Task: estimate the DFT (PBEsol) result for lead carbonate (PbCO3) (R3m, no. 160).
Answer: net magnetic moment 0.0 μB/atom

Task: estimate the DFT (r2SCAN) result for Hf2NH (P3m1, no. 156).
Answer: net magnetic moment 0.0 μB/atom

Q: What does r2SCAN+rVV10 give for CuInSnTe4 (I-4, no. 82)?
A: The net magnetic moment is 0.0 μB/atom.

Task: estimate the hybrid DFT (HSE06) result for strontium hydride chloride (SrHCl) (P4/nmm, no. 129).
Answer: net magnetic moment 0.0 μB/atom

Q: What does DFT (r2SCAN) give for Mo2Ag5Zn13 (R-3m)?
A: The net magnetic moment is 0.0 μB/atom.

Task: estimate the r2SCAN+rVV10 result for Cs2ZnBrF3 (P4mm, no. 99).
Answer: net magnetic moment 0.0 μB/atom

Q: What does rev-vdW-DF2 give for Li3Pd2Pt (P-6m2, no. 187)?
A: The net magnetic moment is 0.0 μB/atom.

Q: What does DFT (r2SCAN) give for SrRh3Tl5 (P6/mmm, no. 191) (remark: the magnetic order is undecided)?
A: The net magnetic moment is 0.1 μB/atom.

Task: estimate the DFT (r2SCAN) result for scandium monohydride (ScH) (P-3m1, no. 164).
Answer: net magnetic moment 0.0 μB/atom

Task: estimate the DFT (r2SCAN) result for Ca2MgPN (Pmm2, no. 25).
Answer: net magnetic moment 0.0 μB/atom

Task: estimate the hybrid DFT (HSE06) result for MgZnNF (Imma).
Answer: net magnetic moment 0.0 μB/atom

Task: estimate the r2SCAN+rVV10 result for KGe7As8P3 (Pmc21).
Answer: net magnetic moment 0.0 μB/atom

Q: What does DFT (r2SCAN) give for Zr2RuSi2 (C2/m, no. 12)?
A: The net magnetic moment is 0.0 μB/atom.

Q: What does DFT (r2SCAN) give for cubic LaTiO3 (Pm-3m)?
A: The net magnetic moment is 0.1 μB/atom.
Experimentally, LaTiO3 (phase not stated) has a saturation moment per atom of 0.0014 μB (4.2 K, weak ferromagnet).

Q: What does r2SCAN+rVV10 give for KAuMoO4 (C2/c, no. 15)?
A: The net magnetic moment is 0.0 μB/atom.

Q: What does DFT (r2SCAN) give for KSrNbO4 (P4/nmm, no. 129)?
A: The net magnetic moment is 0.0 μB/atom.

Q: What does r2SCAN+rVV10 give for Li6Ba2Au (P4mm, no. 99)?
A: The net magnetic moment is 0.0 μB/atom.

Task: estimate the DFT (PBEsol) result for ZrTc2Zn (Fm-3m, no. 225).
Answer: net magnetic moment 0.0 μB/atom

Q: What does hybrid DFT (HSE06) give for LiMg3SiAs (Pmm2, no. 25)?
A: The net magnetic moment is 0.0 μB/atom.

Task: estimate the r2SCAN+rVV10 result for low-temperature lead tetroxide.
Answer: net magnetic moment 0.0 μB/atom

Q: What does DFT (r2SCAN) give for TaBeB (I41md, no. 109)?
A: The net magnetic moment is 0.0 μB/atom.

Q: What does r2SCAN+rVV10 give for Hg2ZnBr6 (C222)?
A: The net magnetic moment is 0.0 μB/atom.

Task: estimate the DFT (r2SCAN) result for KNaRhH5 (Amm2, no. 38).
Answer: net magnetic moment 0.0 μB/atom

Q: What does DFT (PBE) give for NbCrGe (P-62m, no. 189)?
A: The net magnetic moment is 0.0 μB/atom.

Task: estimate the DFT (r2SCAN) result for Li2Pd2Al (R-3m).
Answer: net magnetic moment 0.0 μB/atom

Task: estimate the DFT (r2SCAN) result for KBeB3O6 (R3, no. 146).
Answer: net magnetic moment 0.0 μB/atom

Q: What does r2SCAN+rVV10 give for K2BeCl4 (I-42m, no. 121)?
A: The net magnetic moment is 0.0 μB/atom.

Task: estimate the r2SCAN+rVV10 result for CsNaPdSb2 (Cmcm).
Answer: net magnetic moment 0.0 μB/atom

Q: What does DFT (r2SCAN) give for YGaTeO6 (P312, no. 149)?
A: The net magnetic moment is 0.0 μB/atom.

Task: estimate the hybrid DFT (HSE06) result for Cs2CaTa2O7 (R-3m, no. 166).
Answer: net magnetic moment 0.0 μB/atom

Task: estimate the r2SCAN+rVV10 result for yttrium metaborate (YB3O6) (Ibam, no. 72).
Answer: net magnetic moment 0.0 μB/atom

Q: What does r2SCAN+rVV10 give for Rb2AgRhF6 (Fm-3m)?
A: The net magnetic moment is 0.0 μB/atom.